{"formula": "In6Se7", "sg": "P21/m", "case": "In vacancy, site 2e at 0.47 0.25 0.77", "xc": "r2SCAN+rVV10 with HSE06 band edges", "transition level ε(0/-) measured from the VBM [eV]": 0.00, "transition level ε(0/-) measured down from the CBM [eV]": 0.30}